Simulation summary

Crystal, Space group, Case, Functional, Remark, Result
SnPt₂HfCa, "I-4m2, tetragonal", lattice parameters set to CaTiPt₂Sn values, r²SCAN, -, electronic density of states near the Fermi level (within about 0.2 eV) 0.538 states/eV per atom
NiAgMo₆, "Pm-3, cubic", -, MACE-MPA-0 (machine-learned potential), -, formation energy from the elements 0.2 eV/atom
Zn₂CuNiPt₂Ti₂, "P-4m2, tetragonal", -, GGA-PBEsol, -, elastic tensor component C33 188.2 GPa; elastic tensor component C44 90.54 GPa; Voigt-Reuss-Hill Poisson ratio ν_VRH 0.421; longitudinal acoustic velocity (polycrystalline average) 4.496 km s⁻¹; transverse acoustic velocity vT in polycrystalline form 1.664 km s⁻¹; Debye temperature derived from elastic moduli 235.0 K
IrCoLaGe₂, "I-4m2, tetragonal", -, PET-OMat-S (machine-learned potential), without LO-TO splitting, highest phonon wavenumber at q = 0 (without LO–TO splitting) 257 cm-1
As₄O₂S₂TeSe, "Cm, monoclinic", -, r2SCAN+D3(BJ), without LO-TO splitting, highest phonon wavenumber at q = 0 (without LO–TO splitting) 657 cm-1
GeSSe, "P2₁/c, monoclinic", -, r2SCAN+D3(BJ), -, formation energy from the elements -0.4 eV/atom
Zr₃MgN, "Pmmm, orthorhombic", "biaxial ε∥ = -3.6%, (100) plane", GGA-PBEsol, -, lowest q = 0 optical phonon frequency ν_opt (minus sign if imaginary) 145.4 cm-1
Zn₂BeS₃, "P3m1, trigonal", under 1 GPa pressure, r²SCAN, -, a 3.676 angstrom; lattice constant c 9.050 angstrom; density 3.699 g/cm³; mean NN distance 2.209 angstrom; mean distance d_avg of the 4 nearest atoms from the S site 2.257 angstrom